1. low-density amorphous InGaZnO4 (5.53 g/cm³), O atom (bonded to 2 In and 1 Ga; 3.37 Å from the defect) at interstitial H (charge +1; as a hydroxyl; nearest metals In at 2.5 Å, Zn at 2.6 Å, In at 2.6 Å, Zn at 2.7 Å and Ga at 2.9 Å): LAK on r2SCAN geometries (remark: such values missed their lab check; a learned potential made the glass; includes a lasting rearrangement of the glass; the sign means little, as η is near 1) C_Q (e²qQ/h) of ¹⁷O -4.65 MHz
2. α-Al2O3 in R-3c, F on O's site next to interstitial H, charge 0, C1 symmetry, local vibrational mode: the highest of 3: r2SCAN harmonic frequency shift on replacing the defect's hydrogen with deuterium -510.9 1/cm, harmonic frequency ratio r = ω(H)/ω(D) for deuterium substitution of the defect's hydrogen 1.392
3. the reaction CCHCHCCCHO* → CCHCHCCCO* + H* on Ir(211): harmonic transition-state theory on r2SCAN+rVV10//rev-vdW-DF2 (remark: the same calculation in rev-vdW-DF2 missed its lab check on barriers) log10(k_f/s⁻¹) at 200 °C 6.3, log10(k_f/s⁻¹) at 300 °C 7.6, log10(k_f/s⁻¹) at 400 °C 8.6, log₁₀(k_−1/s⁻¹), reverse step, per site with θ = 1 for each reacting adsorbate, T = 300 °C 4.1
4. amorphous Si3N4 with 4.3 NH2 and 4.3 NH per nm², reaction N-H* + HfCl4 → N-HfCl3* + HCl at a full inhibitor layer of 1,2-ethanedithiol (bound by ethanedithiol + NH2* → C2H5S2* + NH3; 3.4 per nm²), less one molecule per cell,, 1.16 nm² cell: r2SCAN+rVV10 (remark: an unconfirmed saddle; one patch of a glass that a learned potential made; the reference layer relaxed to a lower form; the slab has a lower form) d(Hf–N) of the reacting pair at the TS 2.15 Å, smaller reactive N-H separation at the transition state 1.93 Å, longer of the two reacting N-H distances at the TS 4.77 Å, d(Hf–Cl) of the reacting pair at the TS 3.88 Å, d(H–Cl) of the reacting pair at the TS 1.34 Å
5. manganese–copper neutral-atom pair in isolation, lowest electronic state found, head-on collision, by centre-of-mass energy: scalar-relativistic Hartree-Fock (remark: not checked against measurements) apsis of the collision at 1000 eV 0.523 Å, apsis of the collision at 3000 eV 0.3699 Å
6. P on the Ni site at the Σ3 (112)[1-10] symmetric tilt grain boundary of CsCl-type NiAl, 4.98 solute atoms per nm²: LAK + Landauer transport (remark: the same calculation in r2SCAN missed its lab check on pure metals' clean boundaries; the solute changed the boundary's structure; may not be converged) solute contribution to the specific grain boundary resistance 1.03 fΩ m², specific resistance 1.34 fΩ m², mean electron reflectance 58.3 %, G/A (Landauer) 0.4363 ×10¹⁵ S/m²
7. OH-terminated α-quartz SiO2(0001) (geminal silanols, 9.7 OH/nm²), etch step (*O)SiF3 + CHF3(g) → *OCHF2 + SiF4(g) (CHF3 breaking the last Si-O back bond; once the site has reacted with 1 HF), 1.44 nm² cell: RPBE//r2SCAN+rVV10 (remark: not checked against measurements) E_rxn (non-interacting products minus non-interacting reactants) -0.29 eV
8. W(110), with half a layer of O in threefold hollows (2×1), inhibitor layer of (dimethylamino)trimethylsilane (bound by SiMe3(NMe2) → SiC3H9* + C2H6N*), 1.70 nm² cell, 0.6 molecules per nm²: r2SCAN+rVV10 (remark: sensitive to the site) electron work function 4.18 eV
9. surface reaction Al(N(CH3)2)I(ads) → AlI(ads) + N(CH3)2(ads) on Al3Sc(111) with Al/Sc termination: rev-vdW-DF2 d_TS(Al-N), breaking bond 3.20 Å, ν‡ (magnitude of the imaginary frequency, fixed slab) 22 1/cm, q_Bader(ads) at the TS -0.69 e, change in forward activation energy on including zero-point energy -0.05 eV
10. amorphous InGaZnO_x (In/Ga/Zn molar ratio 1/3/2), Ga atom (neighbours O at 1.86, 1.86 and 1.89 Å; nearest metal Ga at 3.08 Å; 1.73 Å from the defect) with the most spin in its sphere at an O vacancy (charge +1; the missing O was bonded to 1 In, 1 Ga and 1 Zn; nearest metals Ga at 1.7 Å, Zn at 2.0 Å, In at 2.5 Å, Ga at 3.1 Å and In at 3.5 Å): HSE06 on r2SCAN geometries (remark: a learned potential made the glass; this form is never the stable one in HSE06) atomic s spin population ρ_s in the PAW sphere 0.081 electrons, p-projected spin density integrated over the atomic PAW sphere 0.090 electrons, on-site d spin population (PAW sphere) 0.015 electrons
11. SiBrCl2/MoSi2(10-11) (hexagonal phase, Si termination): rev-vdW-DF2 net charge of the adsorbed species by Bader analysis -0.26 e, change in work function due to adsorption of one adsorbate per 1.07 nm² 0.31 eV, highest unscaled harmonic adsorbate frequency ω_max 511 1/cm
12. beta-Ga2O3 in C2/m, interstitial O next to interstitial O, charge -1, spin 1/2, about Ci symmetry, nucleus: Ga with 6 O at 1.94 to 2.11 Å, 4.26 Å from the atom with the most spin, mean of 2 alike: HSE06 (remark: this charge is never the stable one) e²qQ/h for ⁶⁹Ga -14.1 MHz, EFG asymmetry parameter η 0.75, Voronoi spin population of the atom 0.002 electrons, p-projected spin magnetization within the atom's PAW sphere 0.001 electrons, integrated d spin density inside the atomic PAW sphere 0.001 electrons